Calculated properties

Task: estimate the HSE06 result for Ba2Cu3VS6 [C2/c].
Answer: calculated E_gap 1.6 eV

Q: What does r²SCAN give for tetragonal Al3In4AgSr2 [P-4m2, tetragonal]?
A: The mean atoms-in-molecules (AIM) charge on Sr is 1.38 e, the mean atoms-in-molecules (AIM) charge on Ag is -0.56 e, the mean atoms-in-molecules (AIM) charge on In is -0.81 e and the mean atoms-in-molecules (AIM) charge on Al is 0.35 e.